compound & symmetry & functional & remark & result \\
\hline
rhombohedral NdZnPO & R-3m & HSE06 & - & high-frequency relative permittivity 7.32; index of refraction (n) 2.70; birefringence 0.151; reflectivity below the band gap 0.212; electronic polarizability αe 11.5 Å³ per formula unit \\
MnSc2Se4 & Fd-3m & r2SCAN and PBEsol+U & - & high-frequency relative permittivity 8.40; vibrational part of the static dielectric constant 7.92; index of refraction (n) 2.90; birefringence 0.000; reflectivity below the band gap 0.237; electronic polarizability αe 29.2 Å³ per formula unit \\
orthorhombic BaIn2Te2S2 & Cccm & r2SCAN and r2SCAN+rVV10 & - & high-frequency relative permittivity 6.09; vibrational part of the static dielectric constant 4.64; index of refraction (n) 2.47; birefringence 0.528; reflectivity below the band gap 0.179; electronic polarizability αe 35.0 Å³ per formula unit \\
ZrP2O7 & Pa-3 & HSE06 & - & high-frequency relative permittivity 2.61; index of refraction (n) 1.62; birefringence 0.000; reflectivity below the band gap 0.055; electronic polarizability αe 12.7 Å³ per formula unit \\
AgSO3F & P21 & HSE06 & - & high-frequency relative permittivity 2.52; index of refraction (n) 1.59; birefringence 0.068; reflectivity below the band gap 0.052; electronic polarizability αe 6.71 Å³ per formula unit \\
orthorhombic C2H6KN4O4P & Fdd2 & r2SCAN and r2SCAN+rVV10 & - & high-frequency relative permittivity 2.55; vibrational part of the static dielectric constant 2.68; index of refraction (n) 1.60; birefringence 0.129; reflectivity below the band gap 0.053; electronic polarizability αe 14.3 Å³ per formula unit \\
cubic Rb2NiF6 & Fm-3m & HSE06 & - & high-frequency relative permittivity 2.21; index of refraction (n) 1.49; birefringence 0.000; reflectivity below the band gap 0.038; electronic polarizability αe 10.2 Å³ per formula unit \\
monoclinic C4H4MnN8O2 & P21/c & HSE06 & - & high-frequency relative permittivity 3.63; index of refraction (n) 1.91; birefringence 0.555; reflectivity below the band gap 0.097; electronic polarizability αe 22.1 Å³ per formula unit \\
hexagonal La3CuSnS7 & P63 & HSE06 & - & high-frequency relative permittivity 6.36; index of refraction (n) 2.52; birefringence 0.043; reflectivity below the band gap 0.187; electronic polarizability αe 43.4 Å³ per formula unit \\
cubic Ag3NbSe4 & P-43m & HSE06 & - & high-frequency relative permittivity 5.15; index of refraction (n) 2.27; birefringence 0.000; reflectivity below the band gap 0.151; electronic polarizability αe 31.9 Å³ per formula unit \\
orthorhombic Sr2SnSeS3 & Ama2 & r2SCAN and r2SCAN+rVV10 & - & high-frequency relative permittivity 5.00; vibrational part of the static dielectric constant 5.66; index of refraction (n) 2.24; birefringence 0.051; reflectivity below the band gap 0.146; electronic polarizability αe 26.4 Å³ per formula unit \\
cubic InTaF6 & Fm-3m & HSE06 & - & high-frequency relative permittivity 1.97; index of refraction (n) 1.40; birefringence 0.000; reflectivity below the band gap 0.028; electronic polarizability αe 12.0 Å³ per formula unit \\
orthorhombic Ca2TaWN5 & Cmc21 & r²SCAN & - & high-frequency relative permittivity 6.96; vibrational part of the static dielectric constant 24.7; index of refraction (n) 2.64; birefringence 0.547; reflectivity below the band gap 0.203; electronic polarizability αe 19.1 Å³ per formula unit \\
tetragonal Rb3TlF6 & I4/mmm & r²SCAN & has imaginary modes & high-frequency relative permittivity 2.04; index of refraction (n) 1.43; birefringence 0.015; reflectivity below the band gap 0.031; electronic polarizability αe 14.0 Å³ per formula unit; frequency of the highest polar LO mode 456 cm⁻¹ \\
tetragonal MgZnGeO4 & P4122 & r²SCAN & - & high-frequency relative permittivity 3.55; vibrational part of the static dielectric constant 5.78; index of refraction (n) 1.88; birefringence 0.001; reflectivity below the band gap 0.094; electronic polarizability αe 7.87 Å³ per formula unit \\
orthorhombic BaBiO2Cl & Cmcm & HSE06 & - & high-frequency relative permittivity 3.74; index of refraction (n) 1.93; birefringence 0.158; reflectivity below the band gap 0.101; electronic polarizability αe 12.6 Å³ per formula unit \\